Computed values

| compound | system | theory | remark | result |
|---|---|---|---|---|
| m-HfO2(-111) bearing 2.3 nm⁻² terminal and 2.3 nm⁻² bridging OH, then dosed with 0.8 nm⁻² HF | recoil ejection of F from the surface, one trajectory with 8.036 eV imparted along the outward normal to F lying 0.16 Å below the uppermost atom and held to the surface by 1 F-Hf bond, 1.31 nm² surface cell at 0 K | r2SCAN molecular dynamics | - | ΔE_pot at 6.12 fs 1.17 eV; ΔE_pot at 12.89 fs 2.50 eV; ΔE_pot at 19.12 fs 3.32 eV; ΔE_pot at 27.3 fs 4.07 eV; ΔE_pot at 36.16 fs 4.61 eV; ΔE_pot at 43.66 fs 4.92 eV |
| pristine Si(100) in the p(2×2) buckled-dimer reconstruction after an uptake of 6.8 HBr nm⁻² | recoil ejection of Br from the surface, T = 0 K, cell area A = 1.18 nm², E_recoil = 4.076 eV, outward and ⊥ surface, outermost Br bound to 1 surface Si, single trajectory | r2SCAN molecular dynamics | may be off, as the trajectory didn't conserve energy well | ΔE_pot at 18.39 fs 0.49 eV; ΔE_pot at 35.99 fs 0.94 eV; ΔE_pot at 57.99 fs 1.34 eV; ΔE_pot at 88.79 fs 2.26 eV; ΔE_pot at 126.19 fs 3.04 eV; ΔE_pot at 394.59 fs 3.13 eV |